formula  symmetry  system  theory  remark  specific surface energy [J/m2]
(001)-oriented OsSbS surface  #14  11.6 Å film  PET-OMAD-S (machine-learned potential)  -  1.26
(100)-oriented Sc2Ni2Sn surface  #127  10.7 Å film  PW91  doubtful: it includes the strain energy of another functional's geometry  1.55
(001)-oriented Ta2NbSi6 surface  #21  13.2 Å film  MACE-MPA-0 (machine-learned potential)  -  1.95
(10-10)-oriented Ti2VCN2 surface  #164  7.8 Å film  PET-OMAD-S (machine-learned potential)  -  3.08